We ran r²SCAN+rVV10 on a Cl atom (in Cl4W; bonded to W) of the adsorbed product of the step WCl5 → WCl4* + Cl* on pristine iridium (111) substrate (adsorbate coverage of 0.98 per nm²) (remark: the product may have lower forms) and found that its chlorine–tungsten bond length is 2.28 angstrom and its vertical position with respect to the top non-H surface atom prior to adsorption is 3.9 angstrom. We ran r²SCAN+rVV10 on a Cl atom (in Cl3W; bonded to W) of the adsorbed product of the step WCl4* → WCl3* + Cl* (earlier: WCl5 dissociates at its bond to Cl) on pristine rhodium (111) substrate (adsorbate coverage of 1.01 per nm²) (remark: the product may have lower forms) and found that its chlorine–tungsten bond length is 2.31 angstrom and its vertical position with respect to the top non-H surface atom prior to adsorption is 3.8 angstrom.